InGaZnO₄ (space group P2/m, #10), oxygen-tin pair (Oᵢ–Sn_Ga), Ga and Zn ordered in rows, charge 0, spin 1/2, about C1 symmetry, nucleus: O with 1 Ga at 1.96 Å and 3 In at 2.14 to 2.32 Å, 2.38 Å from the atom with the most spin
functional: PBEsol on HSE06 geometries
remark: this charge is never the stable one
¹⁷O hyperfine coupling (Axx + Ayy + Azz)/3: -27.4 MHz
¹⁷O anisotropic HFCC A_aniso (A∥ = A_iso + 2A_aniso): -19.0 MHz
eQV_zz/h at the ¹⁷O nucleus: -1.69 MHz
Voronoi spin population of the atom: 0.117 electrons